DFT results

When IrOs₂O₆ in P4₂/mnm, #136 is calculated with PBEsol, the bulk modulus is 305 GPa.

When chrysoberyl (BeAl₂O₄) is calculated with G₀W₀@r²SCAN, the computed excess of the least direct gap over the band gap by G0W0, before the exciton is 0.00 eV.

When MgAg₄ in P2₁/m, #11 is calculated with r²SCAN+rVV10, the density is 8.84 g/cm³, the cohesive energy is 2.99 eV/atom and the states at Fermi level is 0.264 per eV per atom.

We ran r²SCAN+rVV10 on 2H-TaS₂ in P6₃/mmc, #194 (remark: the magnetic order is undecided) and found that its largest atomic moment is 0.30 μB, its magnetisation is 0.14 T, its size of the spin polarisation at Fermi level is 52 % and its lead of parallel spins over the best other order is 2.7 meV per magnetic atom.

We ran r2SCAN on ScGaO₂ in P-1, #2 and found that its density is 4.42 g/cm³, its energy above competing phases is 154 meV/atom, its cohesive energy is 5.84 eV/atom and its states at Fermi level is 0.07 per eV per atom.

We ran G₀W₀@r²SCAN (with r²SCAN's spin-orbit coupling added) on BeBr₂ in Pbcm, #57 and found that its computed least direct gap by G0W0 with spin-orbit coupling is 7.30 eV and its computed excess of the least direct gap over the band gap by G0W0 with spin-orbit coupling is 0.09 eV.

We ran r2SCAN on YIn₂N₃ in P6₃mc, #186 and found that its energy of formation is -0.66 eV/atom.

We ran r2SCAN on Bi4Se5 in P21/m and found that its energy of formation is -0.39 eV/atom.

We ran r2SCAN on Co₂PdPtGe₂ in P4mm, #99 and found that its energy of formation is -0.20 eV/atom.

When Sn2(PO4)F in P21/c is calculated with r²SCAN+rVV10, the energy of formation is -2.10 eV/atom.

We ran r²SCAN+U+rVV10 on Al2WMoO4Cl8 in C2/m and found that its volume is 18.7 Å³/atom.

When V₇O₈ in I-42m, #121 (element: Li) is calculated with derived from the filling of voids (a learned potential's choice of filling), the capacity on filling it with Li is 55 mAh/g.